Task: estimate the AM05 result for Sc6RuCo in I4/mmm.
Answer: magnetic moment 0.00 μB per atom